Within GGA-PBEsol, wurtzite MgSe [P63mc] is found to have a theoretical band gap of 2.52 eV. As measured, MgSe (zinc blende, F-43m) has a band gap of 4.05 eV (300 K). RbCsMgCl4 [I4mm] was studied in HSE, where its theoretical band gap equals 6.22 eV. triclinic arsenic monoxide [#2] was studied in LDA, where its theoretical band gap equals 0.00 eV. Within HSE, ScGaAl2N4 [P2/m] is found to have a theoretical band gap of 2.95 eV. Within HSEsol, monoclinic calcium magnesium selenide CaMg3Se4 [#8] is found to have a theoretical band gap of 3.42 eV. rhombohedral Zr-V-Cr compound Zr2V3Cr [#166] was studied in HSE, where its theoretical band gap equals 0.00 eV. monoclinic barium calcium niobium oxide Ba2CaNbO6 [#12] (-4.5% uniaxial strain along [100], other dimensions held) was studied in HSE, where its theoretical band gap equals 0.00 eV. trigonal SnSi5C6 [#156] was studied in WC, where its theoretical band gap equals 0.75 eV. orthorhombic HfZr3CN2 [#44] (on the lattice of HfNb3CN2) was studied in HSE03+SOC, where its theoretical band gap equals 0.00 eV. Within HSE12s, triclinic Ge4RuP4 [#1] is found to have a theoretical band gap of 2.07 eV. Within HSE, orthorhombic Ba-Pt-Ga compound Ba2Pt3Ga [#25] is found to have a theoretical band gap of 0.00 eV. tetragonal Au-Ag-Zn compound Au2AgZn [#123] (at 8 GPa) was studied in r²SCAN, where its theoretical band gap equals 0.00 eV.